First-principles data

compound & case & functional & remark & result \\
\hline
short-circuited metal-insulator-metal stack (metal: Pt(111), insulator: wurtzite Al$_{0.67}$Sc$_{0.33}$N(0001)) & 8 cation planes thick, ordered alloy with zigzag chains of the rarer cation, at +2% biaxial strain, fcc Pt strained to fit the film, abrupt single-domain model & PBEsol with a finer k-mesh on r2SCAN+rVV10 geometries & the same calculation in r2SCAN+rVV10 missed its lab check; includes any change in the interface's bonding & change in the electron barrier on polarization switching (pointing away from the electrode minus toward it) -0.10 eV \\
gaseous Hf(NMe2)2(OiPr) & name: bis(dimethylamido)(isopropoxo)hafnium & ωB97M-V without VV10//ωB97X-D3(BJ) & not checked against measurements & mean static electronic polarizability 25.0 Å³ \\
three-coordinated Si bonded to one Ge, one O and one Si near the interface of HfO$_2$/SiO$_2$ on Si$_{0.75}$Ge$_{0.25}$(001) biaxially strained to Si & 0.6 Å into the Si0.75Ge0.25 from interface 1, the upper (001) face of Si0.75Ge0.25 against SiO2, total charge 0, reaction: Si• + HF → Si-F + H & r2SCAN+rVV10 & one path at one site in one model; the released atom ends up bonded, not free; the reactants have a lower arrangement; not checked against measurements & forward barrier 0.94 eV; reaction energy (final less initial state) -0.89 eV \\
amorphous In-Ga-Zn oxide (In:Ga:Zn = 1:1:4) & O atom (neighbours Zn at 1.92 Å (which has 3 O), Zn at 1.98 Å (4 O), Zn at 2.02 Å (4 O), In at 2.20 Å (6 O); 3.52 Å from the defect) at an O vacancy (charge +1; the missing O was bonded to 4 Zn; nearest metals Zn at 2.0 Å, Zn at 2.1 Å, Zn at 2.2 Å, Zn at 3.2 Å and Zn at 3.3 Å) & LAK on r2SCAN geometries & a learned potential made the glass; this form is never the stable one in HSE06 & net s spin on the atom (in its PAW sphere) 0.003 electrons; net p spin on the atom (in its PAW sphere) 0.029 electrons \\
two-atom system of uncharged Li and W in free space & lowest electronic state found, classical scattering, repulsive part of the potential, vs. center-of-mass energy & scalar-relativistic PBE0 & not checked against measurements & momentum-transfer cross section (at 100 eV) 2.10 Å²; momentum-transfer cross section (at 300 eV) 1.14 Å²; momentum-transfer cross section (at 1000 eV) 0.516 Å²; momentum-transfer cross section (at 3000 eV) 0.218 Å² \\
non-crystalline In-Zn oxide of metal composition In:Zn = 1:1 & Zn atom (bonded to 4 O at 1.94 to 2.00 Å), melt-quench model no. 2, without defects & HSE06 on r2SCAN geometries & such values missed their lab check; a learned potential made the glass; the sign means little, as η is near 1 & quadrupole coupling C_Q of ⁶⁷Zn -16.7 MHz \\
the gas-phase reaction HfI → Hf + I & - & a collision-limit estimate on ωB97M-V//PBE0-D3(BJ) & not checked against measurements; spin-orbit coupling is treated only roughly & log10 of an upper bound on the high-pressure rate constant in s⁻¹ (200 °C) -17.8; log10 of an upper bound on the high-pressure rate constant in s⁻¹ (300 °C) -12.2; log10 of an upper bound on the high-pressure rate constant in s⁻¹ (400 °C) -8.3 \\
interstitial O in a stack of monoclinic HfO2(001) between Ti3AlC(001) electrodes & 1.9 Å from the electrode's outer plane at interface 1, 7.5×10¹³ per cm² & PBEsol & one site in one model; not checked against measurements & formation energy at the electrode's Fermi level (against O2 molecules) -5.31 eV \\